Calculated properties

β phase of the clean AlAs(001)-c(4×4) surface, reaction Ga(CH3)3(g) → Ga(CH3)2* + CH3* (dissociative adsorption) at the two atoms of one dimer (bare As and bare As), central dimer of the block, 1.28 nm² surface cell; r²SCAN+rVV10; r(Ga-As), bond formed, in the product geometry: 2.49 Å; r(C-As), bond formed, in the product geometry: 1.96 Å